Simulation summary

According to DFT (PBEsol), Mo in Im-3m (in uniaxial strain normal to (111), lateral lattice held) has a true stress at 1.2% elongation of 4.84 GPa, a true stress at 3% elongation of 11.2 GPa, a true stress at 6% elongation of 20.0 GPa, a true stress at 9% elongation of 27.0 GPa and a true stress at 12% elongation of 32.4 GPa.
According to optB88-vdW//rev-vdW-DF2, CH₃CH₂C/Al₃Ta(110) (Al-terminated) (remark: the same calculation in rev-vdW-DF2 missed its lab check) has an E_f (vs. CH₄(g), H₂(g)) of 2.49 eV.